Computed values

When carbon at the oxygen position next to zirconium at the hafnium position (CO–ZrHf) in HfO$_2$ (space group Pca2$_1$) (q = -2, 4-coordinate O site, point group C1) is calculated with HSE06 at r²SCAN's lattice, the interatomic distance d_C–Hf from the defect C, averaged over 3 adjacent Hf atoms is 2.111 Å.